r2SCAN+rVV10 predicts that a C atom (in C14H17Ru; bonded to 2 H and 2 C; one of 2 alike) of the adsorbed product of the step Ru(EtCp)2 → C14H17Ru* + H* (Ru(EtCp)2 dissociates at a C-H bond of an ethyl's CH3) on bare Ru(0001) slab (surface coverage 0.99 nm⁻²) (remark: the product may have lower forms) has a shortest C-H bond distance of 1.09 Å, a largest bonded C–H distance of 1.10 Å, a lower end of the C–C bond-length range of 1.50 Å, a maximum C–C bond length of 1.52 Å and a height relative to the topmost heavy atom of the surface before adsorption of 5.6 Å.
r2SCAN+rVV10 gives a C atom (in C3H8ClOSi; bonded to 2 H, C and Si) of the adsorbed product of the step O-Si(nPr)Cl2* + H2O → O-Si(nPr)Cl(OH)* + HCl (earlier: Si(nPr)Cl3 binds at O-H and loses Cl as HCl) on amorphous SiO2 with 4.1 OH per nm² (coverage 0.69 per nm²) (remark: one small patch, and a learned potential made the glass; the surface is metastable, as it has a lower form; the product may have lower forms) a shortest C-H bond distance of 1.09 Å, a largest bonded C–H distance of 1.10 Å, a bond length d(C-C) of 1.54 Å, a d(C–Si) of 1.84 Å and a height relative to the topmost heavy atom of the surface before adsorption of 2.0 Å.